{"compound": "AsS₂", "space_group": "P2₁", "system": "Si dopant on a S site (site 1 of 8), 1/16 substitution", "method": "r2SCAN+D3(BJ)", "substitutional energy [eV]": 2.33}
{"compound": "lanthanum bismuth telluride (La₂BiTe)", "space_group": "R3̄m", "system": "Se dopant on a Te site, 1/7 substitution", "method": "r²SCAN", "substitutional energy [eV]": -0.56}